DFT results

Rh3Bi2S2 (R-3m), Mn substituting for Rh, 1 in 12 by hybrid DFT (HSE06) → N(E) within ~0.4 eV of EF 0.287 states/eV per atom, spin polarization near the Fermi level -9.69 %, largest single-site spin moment (m_max) 4.015 μB
Ag5 Cu1 (P4/mmm), neutral Va_Ag center (site 3 of 3), 24-atom simulation cell, Cu-rich chemical potentials by PET-OMat-S (machine-learned potential) → defect formation enthalpy ΔHf 0.86 eV
Ga1 Ir1 Rh1 Zn1 (F-43m), (110)-oriented surface, 6.3 Å thick by r²SCAN+SOC → workfunction 4.84 eV
Ir1 N2 (P21/c), (001)-oriented surface, 9.3 Å thick by SCAN → workfunction 5.19 eV
B27 TiSi, Pt_Si center, on 1 of 16 sublattice sites by MGGAC → N(E) within ~0.4 eV of EF 0.470 states/eV per atom
Ga1 Si2 Y2 (P4/mbm), Sn_Ga center, on 1 of 6 sublattice sites by MS-PBEl → N(E) within ~0.4 eV of EF 0.368 states/eV per atom
zinc-blende AlAs (F-43m), (110) surface, 8.0 Å film by DFT (r2SCAN) → calculated bandgap 1.52 eV; vs experiment: bulk AlAs (F-43m): band gap 2.16 eV (298 K)
NaSrPb3B3N6 (R-3m) by DFT (PBEsol) → cell volume per atom 15.2 Å3/atom
Ca2Pt3Cu (R-3m), neutral Cu-on-Ca antisite, 24-atom cell, from the pure elements by DFT (r2SCAN) → defect formation enthalpy ΔHf 2.29 eV
In1 N1 Ti2 (R-3m), Sn_In center, on 1 of 7 sublattice sites by DFT (PBEsol) → ΔE_sub 0.01 eV
Se2 Ta1 (R-3m), free-standing 2D crystal, 1 monolayer by r²SCAN+D3(BJ) → energy of cleavage 0.45 J/m2
Ba2 Pd1 Se1 (R-3m) by DFT (PBEsol) → heat of formation -1.15 eV/atom
Hf3 In1 N1 (Cmcm), neutral Va_Hf center (14-fold site), 30-site supercell by DFT (PBEsol) → N(E) within ~0.4 eV of EF 0.533 states/eV per atom
Fr2 Pt1 Te2 (Immm), neutral Fr_i center, 35-atom simulation cell, with respect to the elemental phases by r²SCAN+rVV10 → defect formation enthalpy ΔHf 1.92 eV
Nb2 V3 W3 (Cmmm) by MACE-MPA-0 (machine-learned potential) → isotropic aggregate VS 2.499 km s⁻¹, ΘD (elastic) 334.3 K
TiZrCN (R3m) by TPSS → N(E) within ~0.4 eV of EF 0.298 states/eV per atom
ordered ScSBr0.5I0.5 (Pmm2), free-standing 2D crystal, N = 2 layers by rVV10 → directionally averaged hole effective mass (harmonic mean) 0.361 m₀
Sr2PdGa10 (I4/mmm), Na substituting for Sr, 1 in 4 by BEEF-vdW → N(E) within ~0.4 eV of EF 0.297 states/eV per atom
IrCo7Si8 (R3), Mn substituting for Co (site 3 of 3), 1 in 14 by DFT (PBEsol) → N(E) within ~0.4 eV of EF 0.530 states/eV per atom
Cr3 Mo5 N8 (Pmm2), neutral Va_Mo center (site 4 of 4), 32-atom simulation cell, with respect to the elemental phases by TM (remark: doubtful: it includes the strain energy of another functional's geometry) → defect formation enthalpy ΔHf 0.42 eV
Ca2LaAg2Ge2, (11-20) film, about 11 Å thick (on the ordered crystal's own axes), with Cu for the outermost Ag by DFT (PBEsol) → N(E) within ~0.2 eV of EF 0.484 states/eV per atom
Ni2AgCuAl6 (P3m1) by mBEEF → N(E) within ~0.2 eV of EF 0.194 states/eV per atom
Co3 Fe6 Mn1 Ni6 (I4mm) by MEAM (force field) → isotropic aggregate VS 2.785 km s⁻¹, ΘD (elastic) 413.5 K
Ga1 Nb1 Zn2 (P4/mmm) by BEEF-vdW → N(E) within ~0.4 eV of EF 0.235 states/eV per atom
Ga3 Pd2 Sr1 (P6/mmm), Zr_Sr center, doped with 25% zirconium by hybrid DFT (HSE06) → N(E) within ~0.4 eV of EF 0.384 states/eV per atom
ordered Ga0.2Al0.8P0.4As0.6 (R3m), (11-20)-oriented surface, 4.0 Å thick by DFT (LDA) → ionization energy 5.90 eV
CuAgAu2In2Al2Te8 (C2) by optB88-vdW (remark: doubtful: it includes the strain energy of another functional's geometry) → ΔE_mix vs. I-4 CuAuInAlTe4 and I-4 AgAuInAlTe4 1.968 meV/atom
LaYAl2 (P4/mmm), Ga substituting for Al, 1 in 16 by optB88-vdW (remark: doubtful: it includes the strain energy of another functional's geometry) → ΔE_sub -0.32 eV
Al3 Fe5 (Im-3m), neutral Va_Fe center (next to 8 Fe), 32-site supercell by DFT (r2SCAN) → N(E) within ~0.4 eV of EF 0.744 states/eV per atom, spin polarization near the Fermi level -56.48 %, net spin magnetic moment per cell 45.7 μB, largest single-site spin moment (m_max) 2.852 μB
Hf2 Mo8 Ti1 V1 (P-4m2) by DFT (PBEsol) → N(E) within ~0.4 eV of EF 0.740 states/eV per atom, ΔE_mix vs. P-4m2 TiV3Mo8 and P-4m2 Hf3TiMo8 0.799 meV/atom
Au1 Pd2 Zn1, film, in (110) orientation,, ~9 Å thick by HSE03 → calculated bandgap 0.00 eV
La2PtAl (R3m), (11-20) surface, 13.6 Å film by DFT (LDA) (remark: doubtful: it includes the strain energy of another functional's geometry) → surface energy per unit area 1.24 J/m2